metal-insulator-metal stack (amorphous HfO2, TiN(001) electrodes, O excess of 5.2 atoms/nm²), Hf atom (bonded to 7 O at 2.09 to 2.23 Å and 1 N at 2.66 Å; 2.6 Å into the amorphous HfO2 from the electrode's outer plane) in a stack; PBEsol ΔSCF on r²SCAN geometries (remark: atoms' shifts narrowly missed their lab check; one small model of the interface; the stack has a lower, rebuilt form; the oxide's binding energies are probably too high); difference of the Hf 4f binding energy from that of gaseous HfF4 (the solid's counted from the Fermi level, and the gas's from the vacuum level): -8.90 eV
o-Hf0.5Zr0.5O2 layer with a TiN(111) electrode on each side, Hf atom (bonded to 5 O at 2.03 to 2.24 Å; 2.9 Å into the orthorhombic Hf0.5Zr0.5O2 from the electrode's outer plane that the polarization points away from) in a stack; PBEsol ΔSCF on r²SCAN geometries (remark: atoms' shifts narrowly missed their lab check; one small model of the interface; the stack's own moments are left out; a final state screened by an electron from the metal, up to 1 eV under the poorly screened one; the oxide's binding energies are probably too high); difference of the Hf 4f binding energy from that of gaseous HfF4 (the solid's counted from the Fermi level, and the gas's from the vacuum level): -8.90 eV